| Crystal | Case | Functional | Remark | Activation energy [eV] |
|---|---|---|---|---|
| hydroxylated α-cristobalite SiO$_{2}$(101) with 4.9 single silanols per nm² | reaction O-SiH(NMe2)2* → O-SiH(NMeCH2)* + HNMe2 (hydrogen transfer between ligands; following O-H* + SiH(NMe2)3 → O-SiH(NMe2)2* + HNMe2; the grafted Si is bonded to one O of the surface), 1.63 nm² slab cell | r2SCAN+rVV10 | not checked against measurements; a lower path may exist | 2.59 |